r2SCANh predicts that lead tellurite [No. 76] has a formation energy of -1.19 eV/atom.